Simulation summary

At the HSE06 hybrid DFT level, Ta3Al2 [P4/mbm] (remark: doubtful: it includes the strain energy of another functional's geometry) shows a formation energy from the elements of -0.33 eV/atom.
According to HSE06 hybrid DFT, W2Sn2SSe7 [P3m1] (remark: doubtful: it includes the strain energy of another functional's geometry) has a formation energy from the elements of -0.25 eV/atom.
At the mTASK level, ordered Zn0.5Hg0.5S [P3m1] shows an orientationally averaged effective hole mass (harmonic average) of 0.459 m₀.
According to SevenNet-0 (machine-learned potential), ordered Cd0.5Zn0.5Te [Cm] has a highest Γ-point phonon frequency of the simulation cell of 157.1 1/cm.
According to HSE06 hybrid DFT, Mg2PtCu [P4/mmm] has a calculated energy gap of 0.00 eV.
According to rMS-RPBEl, Pt2AgZn [P4/mmm] has an atomic volume of 15.0 Å^3/atom.
At the r2SCAN meta-GGA level, Ti3Fe6In2Ga [Immm] (remark: doubtful) shows an atomic volume of 14.5 Å^3/atom.
At the DFT (PBEsol) level, TlPbI3 [I4/mcm] shows a conduction-band effective mass of 0.16 m₀.
According to r2SCAN meta-GGA, BaAuSi3 [I4mm] has a density of states within about 0.2 eV of the Fermi energy of 0.229 states/eV per atom, an orientationally averaged unscreened plasma frequency of 5.007 eV, an in-plane Drude plasma frequency of 5.892 eV, a c-axis Drude plasma frequency of 2.402 eV, a mean ρ_0 × λ over crystal directions of 19.04 10⁻¹⁶ Ω m² and an in-plane ρλ product of 14.05 10⁻¹⁶ Ω m².
According to r2SCAN meta-GGA, zinc-blende MgSe [F-43m] (-1.6% biaxial strain in the (001) plane) has an E(ε) − E(0) of 2.180 meV per atom and an average in-plane stress (σ_xx + σ_yy)/2 (tensile > 0) of -0.821 GPa.
According to HSE06 hybrid DFT, Ga4BP4Sb [R3m] (at a pressure of 12 GPa) has a calculated energy gap of 0.00 eV.
At the DFT (PBEsol) level, LuPtP [P-6m2] shows an atomic volume of 17.8 Å^3/atom.